## GaAl$_{5}$N$_{3}$P$_{3}$ (space group P3m1, no. 156)
LAK results
calculated VBM–CBM gap: 0.18 eV

## magnesium metastannate (space group C2/m, no. 12)
evGW@r2SCAN results
calculated VBM–CBM gap: 5.03 eV
expt.: MgSnO3 (phase not stated): optical gap 3.38 eV (film, direct allowed, spray-deposited from 1:1 Mg:Sn solution, annealed at 500 C, Tauc plot)

## Cu2CrScO4 (space group C2/m)
DFT (PBEsol) results
calculated VBM–CBM gap: 1.52 eV

## lithium hydrogen sulfide (space group Ama2, no. 40)
HSE06 hybrid DFT results
calculated VBM–CBM gap: 4.67 eV

## Si$_{2}$Sb$_{2}$TeSe$_{5}$ (space group P1, no. 1), at 2 GPa
r2SCAN+D3(BJ) results
calculated VBM–CBM gap: 0.65 eV

## TaNbSi$_{2}$C$_{4}$ (space group P3m1, no. 156), -3% biaxial strain parallel to (10-10)
HSE12s results
calculated VBM–CBM gap: 0.00 eV

## Sr$_{2}$PdSe (space group R-3m, no. 166), same cell size and shape as Ba$_{2}$PdSe
DFT (PBEsol) results
calculated VBM–CBM gap: 0.71 eV

## Cs$_{2}$RbTlPd$_{2}$S$_{4}$ (space group Cm, no. 8)
HSEsol results
calculated VBM–CBM gap: 2.22 eV